First-principles data

| Compound | Symmetry | Case | Functional | Remark | Result |
|---|---|---|---|---|---|
| cubic Mo$_{3}$Al | Pm$\bar{3}$n, no. 223 | rhenium incorporated on the molybdenum sublattice, rich limits set by the pure elements or spontaneous vacancies, ignoring other compounds | optB86b-vdW on r2SCAN geometries | not checked against measurements | solution energy (Mo-rich, Re from bulk Re) 0.09 eV; solution energy (Al-rich, Re from bulk Re) -0.22 eV |
| cubic nickel disilicide | Fm$\bar{3}$m, no. 225 | antimony incorporated on the nickel sublattice, rich limits set by the pure elements or spontaneous vacancies, ignoring other compounds | r²SCAN | not checked against measurements | solution energy (Ni-rich, Sb from bulk Sb) 5.44 eV; solution energy (Si-rich, Sb from bulk Sb) 5.10 eV |
| tetragonal Ru$_{2}$Al$_{3}$ | I4/mmm, no. 139 | platinum incorporated on the ruthenium sublattice | PBEsol on r2SCAN geometries | not checked against measurements | solution energy (against bulk Pt and bulk Ru) -0.96 eV |
| TiSi | Pnma | Rh on Si's site | PBEsol on r2SCAN geometries | not checked against measurements | solution energy (against bulk Rh and bulk Si) 1.19 eV |
| tetragonal Ta$_{4}$N$_{5}$ | I4/m, no. 87 | rhodium incorporated on the nitrogen sublattice, the lowest of the inequivalent sites | r²SCAN | not checked against measurements | solution energy (against bulk Rh and N2) 3.30 eV |
| hexagonal niobium mononitride | P$\bar{6}$m2, no. 187 | O bound to the Nb vacancy, O next to 2 Nb and 4 N, including the vacancy's formation, O taken from O2 gas, removed Nb referred to the pure element | RPBE on rescaled r2SCAN geometries | not checked against measurements | solution energy (without zero-point energy) 2.81 eV; solution energy (with zero-point energy from r2SCAN) 2.87 eV |
| cubic OsAl | Pm$\bar{3}$m, no. 221 | nickel incorporated on the aluminum sublattice | PBEsol on r2SCAN geometries | not checked against measurements | solution energy (against bulk Ni and bulk Al) 1.39 eV |
| W2C | P-31m | Mg on W's site | r²SCAN | not checked against measurements | solution energy (against bulk Mg and bulk W) -0.01 eV |
| Rh_i in amorphous La$_{2}$Si$_{2}$O$_{7}$ | - | charge +1, Fermi level at mid-gap, mean over cells' lowest sites | DD-PBE0 on r2SCAN geometries | not checked against measurements; a learned potential made the glass; the glass settled further in some cells | solution energy (against a free Rh atom) -2.87 eV |
| cubic tantalum monocarbide | Fm$\bar{3}$m, no. 225 | bismuth incorporated on the tantalum sublattice, rich limits set by the pure elements or spontaneous vacancies, ignoring other compounds | r²SCAN | not checked against measurements | solution energy (Ta-rich, Bi from bulk Bi) 7.18 eV; solution energy (C-rich, Bi from bulk Bi) 6.55 eV |
| Na_i in amorphous W$_{64}$B$_{20}$N$_{16}$ | - | relaxed from the largest voids, mean over sites | r²SCAN | not checked against measurements; a learned potential made the glass | solution energy (against bulk Na) 2.55 eV |
| orthorhombic molybdenum mononitride | Pnma, no. 62 | gallium incorporated on the nitrogen sublattice, rich limits set by the pure elements or spontaneous vacancies, ignoring other compounds | RPBE on r2SCAN geometries | not checked against measurements; the perfect host can distort, which makes this less sure | solution energy (Mo-rich, Ga from bulk Ga) 4.26 eV; solution energy (N-rich, Ga from bulk Ga) 4.70 eV |
| an extra Co atom in amorphous LaAlO3 | - | charge +3, Fermi level at mid-gap, mean over cells' lowest sites | r2SCAN+rVV10 on r2SCAN geometries | not checked against measurements; a learned potential made the glass | solution energy (against bulk Co) 1.76 eV; solution energy (against a free Co atom) -3.13 eV |
| ZrSi2 | Cmcm | interstitial Re | optB86b-vdW on r2SCAN geometries | not checked against measurements | solution energy (against bulk Re) 0.81 eV |
| glassy La$_{2}$Si$_{2}$O$_{7}$ | - | one Ne atom, at one cell's lowest site, centred 2.6 Å from the nearest atom of the undisturbed glass, closest contact Ne to O 2.61 Å | PBE0-D3(BJ) on r2SCAN+rVV10 geometries | not checked against measurements; a learned potential made the glass; bonds of the glass change; counted from a lower form of the glass; a structure isn't fully relaxed | solution energy (from the free gas, negative if bound) 0.18 eV |
| Bi_i in amorphous MoN | - | relaxed from the largest voids, mean over sites | RPBE on r2SCAN geometries | not checked against measurements; a learned potential made the glass; the glass settled further at some sites | solution energy (against bulk Bi) 2.44 eV |